AlGa3Te4, sheet by SCAN → ionization energy 5.16 eV
(110)-oriented diamond cubic Si surface in Fd3̄m, film thickness: 17.4 Å, termination: H by SCAN → ionization energy 4.86 eV
(111)-oriented H₂Sr surface in Fm3̄m, 16.9 Å slab by DFT (PBE) → ionization energy 3.99 eV
(110)-oriented rocksalt BrTl surface in Fm3̄m, 18.6 Å slab by DFT (PBEsol) → ionization energy 5.22 eV